compound; space group; case; theory; remark; result
SnGeSi4; P3m1; -; SG4; -; electronic density of states near the Fermi level (within about 0.4 eV) 0.103 states/eV per atom
D022 Al3Ta; I4/mmm; Nb replacing Ta, substituted fraction x = 1/9; DFT (PBEsol); -; electronic density of states near the Fermi level (within about 0.4 eV) 0.182 states/eV per atom
Sc4AsP2S; Cmmm; -; DFT (PBEsol); -; "electronic density of states near the Fermi level (within about 0.4 eV) 0.247 states/eV per atom; energy of mixing ΔE_mix (reference states: Sc4As3S and Sc4P3S, both in space group Cmmm) 6.661 meV per atom"
La2Ni4P3; I-4m2; neutral interstitial La, 36-site supercell; r2SCAN+SOC; -; electronic density of states near the Fermi level (within about 0.4 eV) 0.359 states/eV per atom
AgCu2; Fd-3m; neutral Cu vacancy, 24-atom cell; BEEF-vdW; -; electronic density of states near the Fermi level (within about 0.4 eV) 0.301 states/eV per atom
Zr6RuSn2; P-62m; neutral Zr-on-Sn antisite, 27-atom cell; SOGGA; -; electronic density of states near the Fermi level (within about 0.4 eV) 1.059 states/eV per atom
CuGaGeZr; P4/nmm; -; r2SCAN+SOC; -; electronic density of states near the Fermi level (within about 0.4 eV) 0.463 states/eV per atom
NbRhPtPd; I-4m2; Ir substituting for Rh, 20% Ir; optB86b-vdW; -; electronic density of states near the Fermi level (within about 0.4 eV) 0.709 states/eV per atom
S3Sc6Se2; C2/m; -; r2SCAN meta-GGA; -; electronic density of states near the Fermi level (within about 0.4 eV) 0.517 states/eV per atom
CoCrPt2; P4/mmm; neutral Co on the Pt site, 32-site supercell; DFT (PBEsol); doubtful; "electronic density of states near the Fermi level (within about 0.4 eV) 1.065 states/eV per atom; spin polarization ratio near the Fermi energy 77.82 %; net spin magnetic moment per cell 7.873 μ_B; maximum local spin moment 2.635 μ_B"
EuIrAl4Si2; P4/mmm; -; v2-sregTM; -; "electronic density of states near the Fermi level (within about 0.4 eV) 0.584 states/eV per atom; spin polarization ratio near the Fermi energy 58.26 %; maximum local spin moment 6.446 μ_B"
Au3Pt; C2/m; neutral Pt-site vacancy, 32-site supercell; WC; -; electronic density of states near the Fermi level (within about 0.4 eV) 0.321 states/eV per atom
N2Zr5; P-1; neutral interstitial O atom, 28-site supercell; optB86b-vdW; -; electronic density of states near the Fermi level (within about 0.4 eV) 0.678 states/eV per atom
Ge4Hf5; P6_3/mcm; -; DFT (PBEsol); -; electronic density of states near the Fermi level (within about 0.4 eV) 0.450 states/eV per atom
O6RuTeTl; P312; neutral interstitial Ru, 27-site supercell; HSE06 hybrid DFT; -; "electronic density of states near the Fermi level (within about 0.4 eV) 0.145 states/eV per atom; spin polarization ratio near the Fermi energy -15.24 %; net spin magnetic moment per cell 5.007 μ_B; maximum local spin moment 1.064 μ_B"
Ge2ScY; Pmc2_1; neutral Ge-site vacancy (next to 2 Ge, 4 Sc and 3 Y), 32-site supercell; HSE06 hybrid DFT; -; electronic density of states near the Fermi level (within about 0.4 eV) 0.419 states/eV per atom
CHf6; P-31m; -; r2SCAN-L; -; electronic density of states near the Fermi level (within about 0.4 eV) 0.762 states/eV per atom
Sc4ZnC2Bi; P-6m2; Hf substituting for Sc (site 2 of 2), 1 in 16; MVS; -; electronic density of states near the Fermi level (within about 0.4 eV) 0.473 states/eV per atom
BiTi6Zn; P-6m2; -; WC; -; electronic density of states near the Fermi level (within about 0.4 eV) 1.248 states/eV per atom
Hf3N8TaZr3; R-3m; -; HSE06 hybrid DFT; -; electronic density of states near the Fermi level (within about 0.4 eV) 0.232 states/eV per atom
Mg3Ni4P4; C2/m; Cu replacing Ni, substituted fraction x = 1/12; r2SCAN meta-GGA; -; electronic density of states near the Fermi level (within about 0.4 eV) 0.385 states/eV per atom
ordered Ba0.75Sr0.25Au; Im-3m; neutral Sr-site vacancy, 32-site supercell; OFR2; -; electronic density of states near the Fermi level (within about 0.4 eV) 0.724 states/eV per atom
Al2Cu3Y; Cmcm; neutral Cu on the Al site, 24-site supercell; DFT (PBEsol); -; electronic density of states near the Fermi level (within about 0.4 eV) 0.453 states/eV per atom
Bi2CaRh; P4/nmm; Mg replacing Bi (8-fold site), substituted fraction x = 1/16; r2SCAN meta-GGA; -; electronic density of states near the Fermi level (within about 0.4 eV) 0.557 states/eV per atom